First-principles data

Within r²SCAN, InGaNSb [No. 26] is found to have an average volume per atom of 21.2 A^3/atom.
Zr2As3Se [No. 99] was studied in PET-MAD-S 1.6 (machine-learned potential), where its average volume per atom equals 19.5 A^3/atom.
Lu2SbBi [No. 166] was studied in MACE-MPA-0 (machine-learned potential), where its average volume per atom equals 29.0 A^3/atom.
Pb2NI [No. 166] was studied in PBE, where its average volume per atom equals 26.3 A^3/atom.